Relaxed structures from a DFT study of CH2CH adsorbed on Al-terminated Ni2Al3(10-11)

They can include metastable forms and reference structures, such as a clean host or a free molecule. Learned potentials proposed many of the starting structures, and made any amorphous part.

A slab (Al60C2H3Ni30), relaxed in rev-vdW-DF2 with the first 50 atoms held:
95
Lattice="11.7163 0 0 -5.5533 10.3166 0 0 0 25" pbc="T T F"
Al 5.361 1.13 6
Al 1.908 3.193 6
Al -1.546 5.256 6
Al 6.716 7.32 6
Al 3.262 9.383 6
Al 2.685 0.572 6.107
Al 8.154 1.882 6.054
Al -0.769 2.635 6.107
Al 4.7 3.946 6.054
Al 7.493 4.698 6.107
Al 1.246 6.009 6.054
Al 4.039 6.762 6.107
Al -2.208 8.072 6.054
Al 0.585 8.825 6.107
Al 6.055 10.136 6.054
Ni 9.837 0.777 7.418
Ni 6.383 2.841 7.418
Ni 2.929 4.904 7.418
Ni -0.524 6.967 7.418
Ni -3.978 9.031 7.418
Ni 7.162 0.221 7.528
Ni 3.708 2.284 7.528
Ni 0.254 4.348 7.528
Ni -3.2 6.411 7.528
Ni 5.063 8.474 7.528
Al 2.598 0.427 8.839
Al -0.856 2.49 8.839
Al 7.407 4.553 8.839
Al 3.953 6.617 8.839
Al 0.499 8.68 8.839
Al 5.391 1.179 8.892
Al 8.184 1.932 8.946
Al 1.937 3.243 8.892
Al 4.73 3.995 8.946
Al -1.517 5.306 8.892
Al 1.276 6.059 8.946
Al 6.746 7.369 8.892
Al -2.178 8.122 8.946
Al 3.292 9.433 8.892
Al 6.085 10.185 8.946
Ni 7.074 0.074 10.257
Ni 3.62 2.138 10.257
Ni 0.166 4.201 10.257
Ni -3.287 6.264 10.257
Ni 4.975 8.328 10.257
Ni 0.945 1.582 10.366
Ni 9.207 3.645 10.366
Ni 5.753 5.708 10.366
Ni 2.299 7.771 10.366
Ni -1.155 9.835 10.366
Al 8.12 1.786 11.649
Al 4.652 3.877 11.649
Al 1.19 5.91 11.62
Al -2.254 7.981 11.629
Al 2.621 0.458 11.691
Al -0.852 2.499 11.726
Al 7.416 4.585 11.727
Al 0.502 8.696 11.687
Al 5.998 10.046 11.655
Al 5.425 1.231 11.754
Al 1.962 3.276 11.764
Al -1.499 5.336 11.759
Al 3.98 6.667 11.757
Al 6.774 7.425 11.752
Al 3.305 9.449 11.833
Ni 2.144 7.561 13.129
Ni 0.852 1.404 13.195
Ni 9.087 3.463 13.198
Ni -0.511 7.038 13.237
Ni -3.879 9.127 13.187
Ni -1.235 9.665 13.151
Ni 9.912 0.796 13.332
Ni 6.446 2.921 13.27
Ni 2.957 4.955 13.255
Ni 5.627 5.577 13.268
Al 8.03 1.619 14.441
Al 4.538 3.65 14.417
Al 1.05 5.733 14.392
Al -2.34 7.877 14.433
Al 0.605 8.835 14.442
Al 2.756 0.626 14.452
Al 5.392 1.086 14.451
Al -0.748 2.69 14.481
Al 1.885 3.164 14.478
Al 7.495 4.746 14.512
Al -1.605 5.258 14.459
Al 6.769 7.354 14.459
Al 6.03 9.915 14.465
Al 3.916 6.679 14.574
Al 3.192 9.329 14.59
C 4.184 8.136 15.894
C 5.649 8.522 16.017
H 6.298 7.773 16.547
H 5.847 9.417 16.665
H 3.639 8.014 16.848

A slab (Al60C2H3Ni30), relaxed in rev-vdW-DF2 with the first 50 atoms held:
95
Lattice="11.7163 0 0 -5.5533 10.3166 0 0 0 25" pbc="T T F"
Al 5.361 1.13 6
Al 1.908 3.193 6
Al -1.546 5.256 6
Al 6.716 7.32 6
Al 3.262 9.383 6
Al 2.685 0.572 6.107
Al 8.154 1.882 6.054
Al -0.769 2.635 6.107
Al 4.7 3.946 6.054
Al 7.493 4.698 6.107
Al 1.246 6.009 6.054
Al 4.039 6.762 6.107
Al -2.208 8.072 6.054
Al 0.585 8.825 6.107
Al 6.055 10.136 6.054
Ni 9.837 0.777 7.418
Ni 6.383 2.841 7.418
Ni 2.929 4.904 7.418
Ni -0.524 6.967 7.418
Ni -3.978 9.031 7.418
Ni 7.162 0.221 7.528
Ni 3.708 2.284 7.528
Ni 0.254 4.348 7.528
Ni -3.2 6.411 7.528
Ni 5.063 8.474 7.528
Al 2.598 0.427 8.839
Al -0.856 2.49 8.839
Al 7.407 4.553 8.839
Al 3.953 6.617 8.839
Al 0.499 8.68 8.839
Al 5.391 1.179 8.892
Al 8.184 1.932 8.946
Al 1.937 3.243 8.892
Al 4.73 3.995 8.946
Al -1.517 5.306 8.892
Al 1.276 6.059 8.946
Al 6.746 7.369 8.892
Al -2.178 8.122 8.946
Al 3.292 9.433 8.892
Al 6.085 10.185 8.946
Ni 7.074 0.074 10.257
Ni 3.62 2.138 10.257
Ni 0.166 4.201 10.257
Ni -3.287 6.264 10.257
Ni 4.975 8.328 10.257
Ni 0.945 1.582 10.366
Ni 9.207 3.645 10.366
Ni 5.753 5.708 10.366
Ni 2.299 7.771 10.366
Ni -1.155 9.835 10.366
Al 8.11 1.807 11.64
Al 4.632 3.864 11.648
Al 5.99 10.052 11.633
Al 2.611 0.445 11.696
Al -0.831 2.536 11.744
Al 7.438 4.59 11.732
Al -1.471 5.368 11.71
Al 1.199 5.903 11.708
Al 3.954 6.63 11.71
Al 6.765 7.412 11.748
Al -2.26 7.977 11.651
Al 0.508 8.689 11.694
Al 5.419 1.225 11.752
Al 1.952 3.269 11.823
Al 3.308 9.479 11.779
Ni 0.831 1.374 13.147
Ni -1.26 9.678 13.149
Ni 9.105 3.455 13.231
Ni 5.655 5.535 13.154
Ni 2.198 7.617 13.21
Ni -3.923 9.084 13.239
Ni 9.892 0.875 13.298
Ni 6.408 2.925 13.252
Ni 2.942 5.003 13.296
Ni -0.459 7.057 13.264
Al 5.256 1.171 14.45
Al 7.938 1.575 14.405
Al 4.558 3.778 14.449
Al -1.7 5.348 14.355
Al 6.792 7.248 14.435
Al 0.628 8.964 14.441
Al 5.922 9.856 14.41
Al 2.671 0.574 14.456
Al -0.733 2.692 14.544
Al 7.466 4.676 14.522
Al 4.109 6.814 14.462
Al -2.288 7.92 14.469
Al 3.28 9.36 14.486
Al 1.965 3.109 14.554
Al 1.167 5.956 14.664
C 0.518 3.521 15.882
C 0.629 4.985 16.348
H 0.547 2.785 16.715
H -0.282 5.394 16.827
H 1.44 5.088 17.096

A slab (Al60C2H3Ni30), relaxed in rev-vdW-DF2 with the first 50 atoms held:
95
Lattice="11.7163 0 0 -5.5533 10.3166 0 0 0 25" pbc="T T F"
Al 5.361 1.13 6
Al 1.908 3.193 6
Al -1.546 5.256 6
Al 6.716 7.32 6
Al 3.262 9.383 6
Al 2.685 0.572 6.107
Al 8.154 1.882 6.054
Al -0.769 2.635 6.107
Al 4.7 3.946 6.054
Al 7.493 4.698 6.107
Al 1.246 6.009 6.054
Al 4.039 6.762 6.107
Al -2.208 8.072 6.054
Al 0.585 8.825 6.107
Al 6.055 10.136 6.054
Ni 9.837 0.777 7.418
Ni 6.383 2.841 7.418
Ni 2.929 4.904 7.418
Ni -0.524 6.967 7.418
Ni -3.978 9.031 7.418
Ni 7.162 0.221 7.528
Ni 3.708 2.284 7.528
Ni 0.254 4.348 7.528
Ni -3.2 6.411 7.528
Ni 5.063 8.474 7.528
Al 2.598 0.427 8.839
Al -0.856 2.49 8.839
Al 7.407 4.553 8.839
Al 3.953 6.617 8.839
Al 0.499 8.68 8.839
Al 5.391 1.179 8.892
Al 8.184 1.932 8.946
Al 1.937 3.243 8.892
Al 4.73 3.995 8.946
Al -1.517 5.306 8.892
Al 1.276 6.059 8.946
Al 6.746 7.369 8.892
Al -2.178 8.122 8.946
Al 3.292 9.433 8.892
Al 6.085 10.185 8.946
Ni 7.074 0.074 10.257
Ni 3.62 2.138 10.257
Ni 0.166 4.201 10.257
Ni -3.287 6.264 10.257
Ni 4.975 8.328 10.257
Ni 0.945 1.582 10.366
Ni 9.207 3.645 10.366
Ni 5.753 5.708 10.366
Ni 2.299 7.771 10.366
Ni -1.155 9.835 10.366
Al 8.093 1.796 11.637
Al 4.633 3.87 11.648
Al -2.242 7.977 11.649
Al 6.008 10.041 11.637
Al 2.612 0.436 11.703
Al -0.846 2.506 11.686
Al 7.409 4.57 11.703
Al 1.183 5.904 11.711
Al 3.968 6.623 11.703
Al 0.497 8.697 11.703
Al 5.41 1.222 11.767
Al 1.96 3.279 11.788
Al -1.495 5.343 11.788
Al 6.774 7.406 11.767
Al 3.319 9.478 11.762
Ni 2.229 7.653 13.144
Ni 0.824 1.397 13.165
Ni 9.102 3.451 13.165
Ni 5.668 5.514 13.204
Ni -1.285 9.668 13.204
Ni 9.878 0.845 13.27
Ni 6.399 2.944 13.276
Ni 2.938 5.017 13.29
Ni -0.429 7.029 13.289
Ni -3.895 9.093 13.276
Al 7.961 1.615 14.403
Al -0.773 2.628 14.403
Al 4.471 3.7 14.431
Al 4.125 6.846 14.443
Al -2.316 7.754 14.431
Al 0.619 8.941 14.443
Al 5.911 9.839 14.403
Al 2.685 0.697 14.461
Al 5.311 1.143 14.468
Al 1.762 3.26 14.496
Al 7.604 4.758 14.461
Al -1.418 5.16 14.496
Al 6.752 7.281 14.468
Al 3.256 9.373 14.488
Al 1.319 6.131 14.704
C 0.058 4.018 15.647
H -0.362 3.315 16.424
C 0.767 5.205 16.376
H 1.605 4.864 17.008
H 0.068 5.781 17.008

A slab (Al60C2H3Ni30), relaxed in rev-vdW-DF2 with the first 50 atoms held:
95
Lattice="11.7163 0 0 -5.5533 10.3166 0 0 0 25" pbc="T T F"
Al 5.361 1.13 6
Al 1.908 3.193 6
Al -1.546 5.256 6
Al 6.716 7.32 6
Al 3.262 9.383 6
Al 2.685 0.572 6.107
Al 8.154 1.882 6.054
Al -0.769 2.635 6.107
Al 4.7 3.946 6.054
Al 7.493 4.698 6.107
Al 1.246 6.009 6.054
Al 4.039 6.762 6.107
Al -2.208 8.072 6.054
Al 0.585 8.825 6.107
Al 6.055 10.136 6.054
Ni 9.837 0.777 7.418
Ni 6.383 2.841 7.418
Ni 2.929 4.904 7.418
Ni -0.524 6.967 7.418
Ni -3.978 9.031 7.418
Ni 7.162 0.221 7.528
Ni 3.708 2.284 7.528
Ni 0.254 4.348 7.528
Ni -3.2 6.411 7.528
Ni 5.063 8.474 7.528
Al 2.598 0.427 8.839
Al -0.856 2.49 8.839
Al 7.407 4.553 8.839
Al 3.953 6.617 8.839
Al 0.499 8.68 8.839
Al 5.391 1.179 8.892
Al 8.184 1.932 8.946
Al 1.937 3.243 8.892
Al 4.73 3.995 8.946
Al -1.517 5.306 8.892
Al 1.276 6.059 8.946
Al 6.746 7.369 8.892
Al -2.178 8.122 8.946
Al 3.292 9.433 8.892
Al 6.085 10.185 8.946
Ni 7.074 0.074 10.257
Ni 3.62 2.138 10.257
Ni 0.166 4.201 10.257
Ni -3.287 6.264 10.257
Ni 4.975 8.328 10.257
Ni 0.945 1.582 10.366
Ni 9.207 3.645 10.366
Ni 5.753 5.708 10.366
Ni 2.299 7.771 10.366
Ni -1.155 9.835 10.366
Al 1.184 5.914 11.621
Al -2.26 7.986 11.626
Al 2.622 0.463 11.694
Al 8.111 1.784 11.654
Al -0.854 2.491 11.715
Al 4.649 3.875 11.654
Al 7.413 4.579 11.724
Al 3.971 6.649 11.724
Al 0.508 8.709 11.698
Al 6.015 10.028 11.683
Al 5.422 1.231 11.753
Al 1.956 3.28 11.769
Al -1.501 5.339 11.757
Al 6.766 7.403 11.817
Al 3.329 9.467 11.759
Ni 2.152 7.572 13.128
Ni -1.23 9.669 13.149
Ni 0.847 1.412 13.193
Ni 9.087 3.461 13.188
Ni -0.508 7.041 13.234
Ni -3.877 9.139 13.185
Ni 9.905 0.798 13.32
Ni 6.443 2.913 13.273
Ni 2.958 4.968 13.27
Ni 5.62 5.574 13.271
Al 4.542 3.66 14.426
Al 1.04 5.725 14.394
Al -2.344 7.885 14.418
Al 2.749 0.614 14.454
Al 5.397 1.078 14.45
Al 8.043 1.634 14.456
Al -0.742 2.713 14.464
Al 1.894 3.162 14.482
Al 7.495 4.731 14.504
Al -1.617 5.267 14.454
Al 3.944 6.774 14.484
Al 0.587 8.817 14.478
Al 3.178 9.33 14.457
Al 6.787 7.322 14.577
Al 6.046 9.991 14.563
C 5.777 8.506 15.864
C 4.324 8.094 16.057
H 3.665 8.887 16.51
H 4.169 7.28 16.806
H 6.357 8.662 16.794

A slab (Al60C2H3Ni30), relaxed in rev-vdW-DF2 with the first 50 atoms held:
95
Lattice="11.7163 0 0 -5.5533 10.3166 0 0 0 25" pbc="T T F"
Al 5.361 1.13 6
Al 1.908 3.193 6
Al -1.546 5.256 6
Al 6.716 7.32 6
Al 3.262 9.383 6
Al 2.685 0.572 6.107
Al 8.154 1.882 6.054
Al -0.769 2.635 6.107
Al 4.7 3.946 6.054
Al 7.493 4.698 6.107
Al 1.246 6.009 6.054
Al 4.039 6.762 6.107
Al -2.208 8.072 6.054
Al 0.585 8.825 6.107
Al 6.055 10.136 6.054
Ni 9.837 0.777 7.418
Ni 6.383 2.841 7.418
Ni 2.929 4.904 7.418
Ni -0.524 6.967 7.418
Ni -3.978 9.031 7.418
Ni 7.162 0.221 7.528
Ni 3.708 2.284 7.528
Ni 0.254 4.348 7.528
Ni -3.2 6.411 7.528
Ni 5.063 8.474 7.528
Al 2.598 0.427 8.839
Al -0.856 2.49 8.839
Al 7.407 4.553 8.839
Al 3.953 6.617 8.839
Al 0.499 8.68 8.839
Al 5.391 1.179 8.892
Al 8.184 1.932 8.946
Al 1.937 3.243 8.892
Al 4.73 3.995 8.946
Al -1.517 5.306 8.892
Al 1.276 6.059 8.946
Al 6.746 7.369 8.892
Al -2.178 8.122 8.946
Al 3.292 9.433 8.892
Al 6.085 10.185 8.946
Ni 7.074 0.074 10.257
Ni 3.62 2.138 10.257
Ni 0.166 4.201 10.257
Ni -3.287 6.264 10.257
Ni 4.975 8.328 10.257
Ni 0.945 1.582 10.366
Ni 9.207 3.645 10.366
Ni 5.753 5.708 10.366
Ni 2.299 7.771 10.366
Ni -1.155 9.835 10.366
Al 4.648 3.853 11.634
Al 1.199 5.927 11.649
Al -2.259 7.981 11.633
Al 5.982 10.051 11.65
Al 2.612 0.452 11.701
Al 5.428 1.222 11.744
Al 8.115 1.79 11.653
Al -0.853 2.505 11.717
Al 7.424 4.568 11.699
Al 3.97 6.645 11.722
Al 0.508 8.695 11.707
Al 1.959 3.281 11.752
Al -1.491 5.343 11.774
Al 6.769 7.414 11.751
Al 3.289 9.462 11.855
Ni 0.863 1.422 13.143
Ni 5.649 5.523 13.147
Ni 6.436 2.935 13.228
Ni 9.091 3.459 13.232
Ni 2.975 4.943 13.244
Ni 2.199 7.597 13.229
Ni -3.933 9.112 13.233
Ni -1.276 9.644 13.162
Ni 9.883 0.844 13.298
Ni -0.478 7.049 13.296
Al 5.337 1.121 14.414
Al 7.971 1.595 14.434
Al 4.593 3.698 14.438
Al 1.101 5.728 14.429
Al 6.585 7.371 14.437
Al -2.413 7.788 14.411
Al 0.628 8.925 14.425
Al 2.719 0.586 14.485
Al -0.721 2.671 14.479
Al 1.932 3.139 14.46
Al 7.509 4.796 14.458
Al -1.557 5.229 14.487
Al 4.032 6.651 14.51
Al 6.014 10.016 14.467
Al 3.521 9.201 14.649
C 6.888 0.205 15.602
C 2.508 9.755 16.296
H 6.21 0.653 16.38
H 2.158 8.906 16.911
H 8.657 0.099 16.953
